{"formula": "monoclinic LiLuO₂ (lithium lutetium oxide)", "sg": "C2/c", "xc": "HSE", "calculated direct band gap [eV]": 5.90, "volumetric mass density [g/cm³]": 7.42}